Q: What does r2SCAN give for In3Zn3Mg5 [P1]?
A: The resistivity times mean free path along worst axis is 14.1 ×10⁻¹⁶ Ω m².

Task: estimate the r²SCAN+rVV10 result for In4SbAs3 [P-43m].
Answer: interband ε2 (3 eV) 9.5 and interband ε2 (5 eV) 9.2

Task: estimate the r2SCAN result for SrAu4In5 [C2/m].
Answer: mean Bader basin volume (Sr) 20.0 Å³, mean Bader basin volume (Au) 29.0 Å³ and mean Bader basin volume (In) 23.0 Å³

Q: What does r2SCAN give for Ni2BaAs4 [Fddd]?
A: The resistivity times mean free path along worst axis is 33.9 ×10⁻¹⁶ Ω m².

Q: What does r²SCAN + spin-orbit coupling give for delafossite AgLuO2?
A: The r2SCAN gap with the coupling is 2.42 eV.

Task: estimate the r²SCAN+rVV10 result for Ca2CdSbP [Cmc21].
Answer: electrons per atom (filled shells, P 3p) 4.8 and band centre from the valence band top (filled shells, P 3p) -2.47 eV

Q: What does r2SCAN give for Ga3Ni2Sr3 [C2/m]?
A: The bulk modulus is 42 GPa.

Q: What does r2SCAN give for MgAu11 [Cmmm]?
A: The reflectance (450 nm) is 41 %, the reflectance (550 nm) is 67 %, the reflectance (633 nm) is 88 % and the reflectance (650 nm) is 89 %.